According to PBEsol, a neutral helium interstitial defect (He_i) in Ta4NbMo3 (space group #47) (supercell size: 32 atoms) has a density of states within about 0.4 eV of the Fermi level of 0.823 states/eV per atom. According to r²SCAN, Ti2CoNi2Si10 (space group #166) has a density of states within about 0.4 eV of the Fermi level of 0.275 states/eV per atom.